crystal & case & functional & remark & result \\
\hline
gaseous LaEt2(OH) & name: diethyl(hydroxo)lanthanum & G0W0@ωB97X-D3(BJ)//ωB97X-D3(BJ) & not checked against measurements & binding energy of occupied level 1 (counted from the highest, with levels of like energy grouped) 7.7 eV; binding energy of occupied level 2 (counted from the highest, with levels of like energy grouped) 10.5 eV; binding energy of occupied level 3 (counted from the highest, with levels of like energy grouped) 12.1 eV; binding energy of occupied level 4 (counted from the highest, with levels of like energy grouped) 12.7 eV; binding energy of occupied level 5 (counted from the highest, with levels of like energy grouped) 14.1 eV; binding energy of occupied level 6 (counted from the highest, with levels of like energy grouped) 14.3 eV \\
gaseous SnF3 & name: tin trifluoride & G0W0@ωB97X-D3(BJ)//ωB97X-D3(BJ) & not checked against measurements & binding energy of occupied level 1 (counted from the highest, with levels of like energy grouped) 11.5 eV; binding energy of occupied level 2 (counted from the highest, with levels of like energy grouped) 14.9 eV; binding energy of occupied level 3 (counted from the highest, with levels of like energy grouped) 15.3 eV; binding energy of occupied level 4 (counted from the highest, with levels of like energy grouped) 15.8 eV; binding energy of occupied level 5 (counted from the highest, with levels of like energy grouped) 16.4 eV; binding energy of occupied level 6 (counted from the highest, with levels of like energy grouped) 18.2 eV \\
gaseous ZnEt(OtBu) & name: (tert-butoxo)(ethyl)zinc & G0W0@ωB97X-D3(BJ)//ωB97X-D3(BJ) & - & binding energy of occupied level 1 (counted from the highest, with levels of like energy grouped) 9.4 eV \\
gaseous GaClBr2 & name: dibromochlorogallium & G0W0@ωB97X-D3(BJ)//ωB97X-D3(BJ) & - & binding energy of occupied level 1 (counted from the highest, with levels of like energy grouped) 11.3 eV \\
gaseous ReS2 & name: rhenium disulfide & G0W0@ωB97X-D3(BJ)//ωB97X-D3(BJ) & not checked against measurements & binding energy of occupied level 1 (counted from the highest, with levels of like energy grouped) 8.8 eV; binding energy of occupied level 2 (counted from the highest, with levels of like energy grouped) 9.2 eV; binding energy of occupied level 3 (counted from the highest, with levels of like energy grouped) 9.9 eV; binding energy of occupied level 4 (counted from the highest, with levels of like energy grouped) 10.1 eV; binding energy of occupied level 5 (counted from the highest, with levels of like energy grouped) 10.4 eV; binding energy of occupied level 6 (counted from the highest, with levels of like energy grouped) 10.7 eV \\
gaseous As(NH2)3 & name: triaminoarsine & G0W0@ωB97X-D3(BJ)//ωB97X-D3(BJ) & - & binding energy of occupied level 1 (counted from the highest, with levels of like energy grouped) 9.0 eV; binding energy of occupied level 2 (counted from the highest, with levels of like energy grouped) 9.4 eV; binding energy of occupied level 3 (counted from the highest, with levels of like energy grouped) 10.9 eV; binding energy of occupied level 4 (counted from the highest, with levels of like energy grouped) 11.6 eV; binding energy of occupied level 5 (counted from the highest, with levels of like energy grouped) 13.2 eV; binding energy of occupied level 6 (counted from the highest, with levels of like energy grouped) 14.2 eV \\
gaseous Mg(NH2)(NEt2) & name: amido(diethylamido)magnesium & G0W0@ωB97X-D3(BJ)//ωB97X-D3(BJ) & - & binding energy of occupied level 1 (counted from the highest, with levels of like energy grouped) 7.6 eV \\
gaseous W(vinyl)F5 & name: pentafluoro(vinyl)tungsten & G0W0@ωB97X-D3(BJ)//ωB97X-D3(BJ) & not checked against measurements & binding energy of occupied level 1 (counted from the highest, with levels of like energy grouped) 11.2 eV; binding energy of occupied level 2 (counted from the highest, with levels of like energy grouped) 11.9 eV; binding energy of occupied level 3 (counted from the highest, with levels of like energy grouped) 14.6 eV; binding energy of occupied level 4 (counted from the highest, with levels of like energy grouped) 14.8 eV; binding energy of occupied level 5 (counted from the highest, with levels of like energy grouped) 15.0 eV; binding energy of occupied level 6 (counted from the highest, with levels of like energy grouped) 15.6 eV \\